First-principles data

| formula | space group | case | functional | remark | result |
|---|---|---|---|---|---|
| orthorhombic LaIrIn2(001) surface | Cmcm, no. 63 | film thickness 16.3 Å | DFT (r2SCAN) | - | average nearest-neighbor distance 2.817 Å; z_max − z_min of the slab's atomic positions 15.28 Å; shortest interatomic distance 2.753 Å |
| Ti5Sb3 | - | (101) surface slab, ≈7 Å thick, Ti → Zr substitution at the outermost Ti sites | DFT (PBEsol) | - | average nearest-neighbor distance 2.727 Å; thickness excluding van der Waals radii 6.020 Å; nearest-neighbour separation between a substitutional atom and the host film 2.849 Å |
| tetragonal YSc4Pd5(110) surface | P4/mmm, no. 123 | film thickness 7.0 Å | DFT (r2SCAN) | - | average nearest-neighbor distance 2.758 Å; z_max − z_min of the slab's atomic positions 5.116 Å; shortest interatomic distance 2.666 Å |
| tetragonal RhAl8(100) surface | I4/mmm, no. 139 | film thickness 8.4 Å | DFT (r2SCAN) | - | average nearest-neighbor distance 2.674 Å; z_max − z_min of the slab's atomic positions 6.841 Å; shortest interatomic distance 2.627 Å |
| orthorhombic TlF3 (thallium(III) fluoride) | Pnma, no. 62 | (010) surface, film thickness 7.1 Å | hybrid DFT (HSE06) | - | average nearest-neighbor distance 2.176 Å; z_max − z_min of the slab's atomic positions 5.947 Å; shortest interatomic distance 2.148 Å |
| CdZn3Te4 | R3m | (11-20) surface, 4.4 Å film | hybrid DFT (HSE06) | - | average nearest-neighbor distance 2.605 Å; z_max − z_min of the slab's atomic positions 2.974 Å; shortest interatomic distance 2.577 Å |
| tetragonal Ta2RuPt(100) surface | I4/mmm, no. 139 | film thickness 8.1 Å | DFT (r2SCAN) | - | average nearest-neighbor distance 2.714 Å; z_max − z_min of the slab's atomic positions 6.126 Å; shortest interatomic distance 2.679 Å |
| Ti2TaIr | - | (110) surface slab, ≈9 Å thick, Ir → Co substitution at the outermost Ir sites | DFT (PBEsol) | - | average nearest-neighbor distance 2.550 Å; thickness excluding van der Waals radii 6.530 Å; nearest-neighbour separation between a substitutional atom and the host film 2.405 Å |
| orthorhombic LiSrAs(010) surface | Pnma, no. 62 | film thickness 4.5 Å | hybrid DFT (HSE06) | - | average nearest-neighbor distance 2.752 Å; z_max − z_min of the slab's atomic positions 2.732 Å; shortest interatomic distance 2.694 Å |
| hexagonal Ta2RuN3(10-10) surface | P-62m, no. 189 | film thickness 13.3 Å | DFT (r2SCAN) | - | average nearest-neighbor distance 2.027 Å; z_max − z_min of the slab's atomic positions 12.51 Å; shortest interatomic distance 1.942 Å |
| orthorhombic CrCo2(001) surface | Cmcm, no. 63 | film thickness 7.8 Å | DFT (PBEsol) | doubtful | average nearest-neighbor distance 2.353 Å; z_max − z_min of the slab's atomic positions 5.875 Å; shortest interatomic distance 2.330 Å |
| rhombohedral V2Pd2C(10-11) surface | R-3m, no. 166 | film thickness 9.8 Å | DFT (r2SCAN) | - | average nearest-neighbor distance 2.244 Å; z_max − z_min of the slab's atomic positions 8.753 Å; shortest interatomic distance 1.967 Å |